Simulation summary

4H-CSi, substitutional Zn on the Si site (Zn_{Si}), 4H polytype, neutral defect on the hexagonal Si site with 2 unpaired electrons by DFT (r2SCAN) (remark: rough, as its electronic state depends on the k-points) => shortest Zn–C interatomic distance 1.98 Å, spring constant for stretching between zinc and the closest carbon atom 6.5 eV/Å², d(Zn–C) for the 2nd closest C atom 1.99 Å, Zn–C stretching force constant for the 2nd nearest C atom 5.6 eV/Å², 3rd shortest Zn–C interatomic distance 2.09 Å, Zn–C bond-stretching force constant k (3rd closest C atom) 3.0 eV/Å²
C [Fd-3m], interstitial Zn, charge -1, 1 unpaired electron by DFT (PBEsol) (remark: from a small supercell, whose images affect the defect strongly) => shortest Zn–C interatomic distance 1.74 Å, spring constant for stretching between zinc and the closest carbon atom 28.2 eV/Å², d(Zn–C) for the 2nd closest C atom 1.75 Å, Zn–C stretching force constant for the 2nd nearest C atom 23.7 eV/Å², 3rd shortest Zn–C interatomic distance 1.77 Å, Zn–C bond-stretching force constant k (3rd closest C atom) 24.6 eV/Å²